First-principles data

With LDA, we obtain for rubidium cadmium tin telluride (Rb$_2$Cd$_2$SnTe$_4$) (C2/m, no. 12) (remark: doubtful: it includes the strain energy of another functional's geometry) an E$_{form}$ of -0.6 eV per atom.

With OFR2, we obtain for sodium aluminum indium iodide (Na$_4$AlInI$_6$) (C2/m, no. 12) an E$_{form}$ of -1.1 eV per atom.